Calculated properties

Calculations on molybdenum ferrite (space group Imma) with r2SCAN+U yield a cell volume per atom of 11.6 Å3/atom.
Calculations on YPdZn2 (space group Pmmn) with r2SCAN meta-GGA yield a crystallographic density Dx of 7.30 g/cm3, a formation energy ΔEcp relative to the most competing phases of 49 meV per atom, an atomization energy per atom of 3.38 eV/atom and a DOS(EF) of 0.47 per eV per atom.